Calculated properties

At the DFT (LDA) level, PdHF<sub>6</sub> (C2/m) shows a density of states N(E) averaged over approximately E<sub>F</sub> ± 0.2 eV of 0.754 states/eV per atom. At the hybrid DFT (HSE06) level, FePd2PtNi4 (Pmmm) shows a density of states N(E) averaged over approximately E<sub>F</sub> ± 0.2 eV of 0.327 states/eV per atom, a DOS spin polarization near E<sub>F</sub> of -32.59 % and a max. atomic spin moment m<sub>s</sub> of 3.643 Bohr magnetons. According to TM, Hf2Zr3N4 (P-3m1) (remark: doubtful) has a density of states N(E) averaged over approximately E<sub>F</sub> ± 0.2 eV of 0.439 states/eV per atom. At the DFT (PBEsol) level, NbTaTiN<sub>3</sub> (P3m1) (at 6 GPa) shows a density of states N(E) averaged over approximately E<sub>F</sub> ± 0.2 eV of 0.421 states/eV per atom.